When InNbS2 (P63/mmc) is calculated with DFT (r2SCAN), the In 5s projected DOS at the Fermi level (states/eV per In atom) is 0.038, the In 5p projected DOS at the Fermi level (states/eV per In atom) is 0.48, the Nb 4d projected DOS at the Fermi level (states/eV per Nb atom) is 0.59 and the S 3p projected DOS at the Fermi level (states/eV per S atom) is 0.17. When Co7Ni2Sc3 (R-3m) is calculated with DFT (r2SCAN), the Sc 3d projected DOS at the Fermi level (states/eV per Sc atom) is 0.45, the Co 3d projected DOS at the Fermi level (states/eV per Co atom) is 0.99 and the Ni 3d projected DOS at the Fermi level (states/eV per Ni atom) is 0.68. We ran DFT (r2SCAN) on Fe12P7Sc2 (Pm) and found that its Sc 3d projected DOS at the Fermi level (states/eV per Sc atom) is 0.31, its Fe 3d projected DOS at the Fermi level (states/eV per Fe atom) is 0.65 and its P 3p projected DOS at the Fermi level (states/eV per P atom) is 0.11. We ran DFT (r2SCAN) on Ca2P4Pd3 (I4/mmm) and found that its Ca 3d projected DOS at the Fermi level (states/eV per Ca atom) is 0.21, its Pd 4d projected DOS at the Fermi level (states/eV per Pd atom) is 0.31 and its P 3p projected DOS at the Fermi level (states/eV per P atom) is 0.40. When Sc2ZrN2 (Immm) is calculated with DFT (r2SCAN), the Sc 3d projected DOS at the Fermi level (states/eV per Sc atom) is 0.63, the Zr 4d projected DOS at the Fermi level (states/eV per Zr atom) is 0.99 and the N 2p projected DOS at the Fermi level (states/eV per N atom) is 0.060. We ran DFT (r2SCAN) on Cu4Pd7Zn (P-3m1) and found that its Pd 4d projected DOS at the Fermi level (states/eV per Pd atom) is 0.37, its Cu 3d projected DOS at the Fermi level (states/eV per Cu atom) is 0.14 and its Zn 3d projected DOS at the Fermi level (states/eV per Zn atom) is 0.005. We ran DFT (r2SCAN) on C2Nb4Pt (Cmcm) and found that its Nb 4d projected DOS at the Fermi level (states/eV per Nb atom) is 0.56, its Pt 5d projected DOS at the Fermi level (states/eV per Pt atom) is 0.35 and its C 2p projected DOS at the Fermi level (states/eV per C atom) is 0.083. We ran DFT (r2SCAN) on Au2YZn2 (I4/mmm) and found that its Y 4d projected DOS at the Fermi level (states/eV per Y atom) is 0.81, its Au 5d projected DOS at the Fermi level (states/eV per Au atom) is 0.065 and its Zn 3d projected DOS at the Fermi level (states/eV per Zn atom) is 0.006. We ran DFT (r2SCAN) on Nb4NiP (P4/mcc) and found that its Nb 4d projected DOS at the Fermi level (states/eV per Nb atom) is 0.82, its Ni 3d projected DOS at the Fermi level (states/eV per Ni atom) is 0.49 and its P 3p projected DOS at the Fermi level (states/eV per P atom) is 0.077. We ran r2SCAN+rVV10 on SeTa (R-3m) and found that its Ta 5d projected DOS at the Fermi level (states/eV per Ta atom) is 0.56 and its Se 4p projected DOS at the Fermi level (states/eV per Se atom) is 0.095. When Al3Pd2Yb (P6/mmm) is calculated with DFT (r2SCAN), the Yb 5d projected DOS at the Fermi level (states/eV per Yb atom) is 0.57, the Yb 4f projected DOS at the Fermi level (states/eV per Yb atom) is 3.97, the Pd 4d projected DOS at the Fermi level (states/eV per Pd atom) is 0.17 and the Al 3p projected DOS at the Fermi level (states/eV per Al atom) is 0.34. When CoIr3V4 (I4/mmm) is calculated with DFT (r2SCAN), the V 3d projected DOS at the Fermi level (states/eV per V atom) is 1.01, the Co 3d projected DOS at the Fermi level (states/eV per Co atom) is 0.65 and the Ir 5d projected DOS at the Fermi level (states/eV per Ir atom) is 0.37. We ran DFT (r2SCAN) on Ag5Al3 (Fmm2) and found that its Ag 4d projected DOS at the Fermi level (states/eV per Ag atom) is 0.056 and its Al 3p projected DOS at the Fermi level (states/eV per Al atom) is 0.38. We ran DFT (r2SCAN) on NaSe2Yb (R-3m) and found that its Yb 5d projected DOS at the Fermi level (states/eV per Yb atom) is 0.032, its Yb 4f projected DOS at the Fermi level (states/eV per Yb atom) is 2.06 and its Se 4p projected DOS at the Fermi level (states/eV per Se atom) is 0.43. We ran DFT (r2SCAN) on As2Ni7Sb2Ti (I4/mmm) and found that its Ti 3d projected DOS at the Fermi level (states/eV per Ti atom) is 0.16, its Ni 3d projected DOS at the Fermi level (states/eV per Ni atom) is 0.35, its Sb 5s projected DOS at the Fermi level (states/eV per Sb atom) is 0.077, its Sb 5p projected DOS at the Fermi level (states/eV per Sb atom) is 0.32, its As 4s projected DOS at the Fermi level (states/eV per As atom) is 0.012 and its As 4p projected DOS at the Fermi level (states/eV per As atom) is 0.44. We ran DFT (r2SCAN) on Ca5N2Sn3Sr2 (Cmmm) and found that its Sr 4d projected DOS at the Fermi level (states/eV per Sr atom) is 0.073, its Ca 3d projected DOS at the Fermi level (states/eV per Ca atom) is 0.073, its Sn 5s projected DOS at the Fermi level (states/eV per Sn atom) is 0.045, its Sn 5p projected DOS at the Fermi level (states/eV per Sn atom) is 0.30 and its N 2p projected DOS at the Fermi level (states/eV per N atom) is 0.034. When Hf2Pt9Ti (P4/mmm) is calculated with DFT (r2SCAN), the Hf 5d projected DOS at the Fermi level (states/eV per Hf atom) is 0.050, the Ti 3d projected DOS at the Fermi level (states/eV per Ti atom) is 0.82 and the Pt 5d projected DOS at the Fermi level (states/eV per Pt atom) is 0.038. When B24Mo10U5 (Pmmn) is calculated with DFT (r2SCAN), the U 6d projected DOS at the Fermi level (states/eV per U atom) is 0.15, the U 5f projected DOS at the Fermi level (states/eV per U atom) is 1.51, the Mo 4d projected DOS at the Fermi level (states/eV per Mo atom) is 0.44 and the B 2p projected DOS at the Fermi level (states/eV per B atom) is 0.064. When TaW3 (Cm) is calculated with DFT (r2SCAN), the Ta 5d projected DOS at the Fermi level (states/eV per Ta atom) is 0.26 and the W 5d projected DOS at the Fermi level (states/eV per W atom) is 0.25. When BaCa2RhSr (P4/mmm) is calculated with DFT (r2SCAN), the Ba 5d projected DOS at the Fermi level (states/eV per Ba atom) is 0.72, the Sr 4d projected DOS at the Fermi level (states/eV per Sr atom) is 0.50, the Ca 3d projected DOS at the Fermi level (states/eV per Ca atom) is 0.28 and the Rh 4d projected DOS at the Fermi level (states/eV per Rh atom) is 0.12. When Y3Au4Zn2 (Amm2) is calculated with DFT (r2SCAN), the Y 4d projected DOS at the Fermi level (states/eV per Y atom) is 0.98, the Au 5d projected DOS at the Fermi level (states/eV per Au atom) is 0.060 and the Zn 3d projected DOS at the Fermi level (states/eV per Zn atom) is 0.007. We ran DFT (r2SCAN) on PtRuY2 (P4/mmm) and found that its Y 4d projected DOS at the Fermi level (states/eV per Y atom) is 0.21, its Ru 4d projected DOS at the Fermi level (states/eV per Ru atom) is 0.25 and its Pt 5d projected DOS at the Fermi level (states/eV per Pt atom) is 0.091. We ran DFT (r2SCAN) on GeNi2Pt (P4/mmm) and found that its Ni 3d projected DOS at the Fermi level (states/eV per Ni atom) is 0.53, its Pt 5d projected DOS at the Fermi level (states/eV per Pt atom) is 0.28, its Ge 4s projected DOS at the Fermi level (states/eV per Ge atom) is 0.001 and its Ge 4p projected DOS at the Fermi level (states/eV per Ge atom) is 0.091. When Al3GaPt4Y2 (P-4m2) is calculated with DFT (r2SCAN), the Y 4d projected DOS at the Fermi level (states/eV per Y atom) is 0.83, the Pt 5d projected DOS at the Fermi level (states/eV per Pt atom) is 0.22, the Ga 4s projected DOS at the Fermi level (states/eV per Ga atom) is 0.027, the Ga 4p projected DOS at the Fermi level (states/eV per Ga atom) is 0.65 and the Al 3p projected DOS at the Fermi level (states/eV per Al atom) is 0.43.